(001) LaPtGa surface in Pnma, no. 62, terminated by La over Pt by DFT (r2SCAN) → isotropic surface stress f (tensile positive) 2.4 N/m
(001) Sc2Rh2Ga3 surface in C2/m, no. 12, terminated by Ga over Sc by DFT (r2SCAN) → isotropic surface stress f (tensile positive) 0.7 N/m
(0001) platinum monoboride surface in R-3m, no. 166, terminated by Pt over B by DFT (r2SCAN) → isotropic surface stress f (tensile positive) -5.0 N/m
CaGa2As2 in R-3m, (10-11) surface, ending in half a plane of Ca over As by DFT (r2SCAN) → isotropic surface stress f (tensile positive) 0.5 N/m
(01-12) Li3Ga2 surface in R-3m, no. 166, terminated by a half-occupied layer of Li over Li and Ga by DFT (r2SCAN) → isotropic surface stress f (tensile positive) 0.5 N/m
CaSiP2 in P41212, (001) surface, ending in 2 P over Ca by DFT (r2SCAN) → isotropic surface stress f (tensile positive) 0.6 N/m
Pd2MnSn in Fm-3m, (100) surface, ending in half a plane of Pd over MnSn by DFT (r2SCAN) → isotropic surface stress f (tensile positive) 1.1 N/m
(001) AgCd2InSe4 surface in I-42m, no. 121, terminated by a half-occupied layer of Cd over 2 Se by r2SCAN+rVV10 → isotropic surface stress f (tensile positive) 0.2 N/m
Ho3Co2Ge3 in Cmcm, (100) surface, ending in Ho3Co2Ge3 over Ho3Co2Ge3 by DFT (r2SCAN) → isotropic surface stress f (tensile positive) 1.3 N/m
(001) DyAuAl surface in Pnma, no. 62, terminated by Dy over Au by DFT (r2SCAN) → isotropic surface stress f (tensile positive) 2.3 N/m
(001) ordered Hf0.5Ti0.5O2 surface in P-1, no. 2, terminated by O over O and Hf by DFT (r2SCAN) → isotropic surface stress f (tensile positive) 1.7 N/m
(0001) NiAs-type manganese antimonide surface in P63/mmc, no. 194, terminated by a half-occupied layer of Sb over Mn by DFT (r2SCAN) → isotropic surface stress f (tensile positive) 0.7 N/m
(001) Fe2Al3 surface in I4/mmm, no. 139, terminated by Al over Fe by DFT (r2SCAN) → isotropic surface stress f (tensile positive) 1.8 N/m
(100) ZrCrSi surface in Pnma, no. 62, terminated by Zr over Cr by DFT (r2SCAN) → isotropic surface stress f (tensile positive) 0.1 N/m
(110) Nd2US5 surface in Pnma, no. 62, terminated by S over 2 S by DFT (r2SCAN) (remark: 4f levels left out) → isotropic surface stress f (tensile positive) 0.8 N/m
(100) MgPd3Al2 surface in P4/mmm, no. 123, terminated by a half-occupied layer of MgAl2 over 3 Pd by DFT (r2SCAN) → isotropic surface stress f (tensile positive) 1.5 N/m
(001) ErFe2Si2 surface in I4/mmm, no. 139, terminated by a half-occupied layer of Er over Si by DFT (r2SCAN) → isotropic surface stress f (tensile positive) 1.8 N/m
(310) sillenite bismuth silicon oxide surface, terminated by Bi (out of Bi2O3) over a half-occupied layer of O, 3 O, a half-occupied layer of O, O, BiO3 (out of Bi2O3) and Bi2O by DFT (r2SCAN) → isotropic surface stress f (tensile positive) 0.2 N/m
(100) TiRhSi surface in Pnma, no. 62, terminated by Ti over Rh by DFT (r2SCAN) → isotropic surface stress f (tensile positive) -0.4 N/m
(110) Mg2GaSbN4 surface in Pmn21, no. 31, terminated by GaN over MgN by DFT (r2SCAN) → isotropic surface stress f (tensile positive) -0.3 N/m
(101) YMn2Ge2 surface in I4/mmm, no. 139, terminated by Ge over Mn by DFT (r2SCAN) → isotropic surface stress f (tensile positive) 1.1 N/m
(101) Sr3Al2P4 surface in C2/c, no. 15, terminated by Al over P by DFT (r2SCAN) → isotropic surface stress f (tensile positive) 0.3 N/m
Zr3Rh7Si4 in C2/m, (112) surface, ending in RhSi2 over Rh by DFT (r2SCAN) → isotropic surface stress f (tensile positive) 1.5 N/m
(10-10) Mg3MnH7 surface in P63/mmc, no. 194, terminated by Mg2H3 over 4 H by DFT (r2SCAN) → isotropic surface stress f (tensile positive) 1.0 N/m